Calculated properties

According to r2SCAN, MoN₂ (P6̄m2) (-1% (0001) biaxial strain) has an atomic volume of 9.3 A^3/atom.
According to PBEsol, SrPtGe₃ (I4mm) has an atomic volume of 20.2 A^3/atom.
At the PET-OMAD-S (machine-learned potential) level, CaZnAgIn (F4̄3m) shows an atomic volume of 20.2 A^3/atom.
According to PBEsol, Cd5HgO6 (C2/m) has an atomic volume of 13.1 A^3/atom.
According to r2SCAN, wurtzite SiGe (P63mc) (at 1 GPa) has an atomic volume of 21.1 A^3/atom.
At the PBEsol+D3 level, MgZn₂S₃ (I4̄m2) (under 1 GPa) shows an atomic volume of 19.5 A^3/atom.
According to r2SCAN, Sc2AgGa3 (Pmm2) has an atomic volume of 18.0 A^3/atom.
At the LDA level, Hf2InC (R-3m) shows an atomic volume of 16.8 A^3/atom.
At the rev-vdW-DF2 level, AlSbSiS (P3m1) shows an atomic volume of 25.6 A^3/atom.
According to r2SCAN, Ge₃Sn₃C₂ (R3m) has an atomic volume of 20.3 A^3/atom.
At the r2SCAN+rVV10 level, AlNiCu₂ (Pmm2) shows an atomic volume of 11.6 A^3/atom.
At the PBEsol level, TiSiO₄ (F4̄3m) (+1.5% (001) biaxial strain) shows an atomic volume of 20.7 A^3/atom.
According to r2SCAN+SOC, Al₅P₃AsSb (R3m) has an atomic volume of 22.6 A^3/atom.
At the OFR2 level, AgCuAl2 (R3m) shows an atomic volume of 14.7 A^3/atom.
According to r2SCAN, La₂NiAg (R3m) has an atomic volume of 27.9 A^3/atom.
According to MS0, NaLiSn₂I₆ (R3) has an atomic volume of 38.6 A^3/atom.